First-principles data

TaLi2NaSSe3 (space group Cm)
functional: SG4
mean high-frequency relative permittivity: 2.948
directionally averaged long-wavelength refractive index: 1.717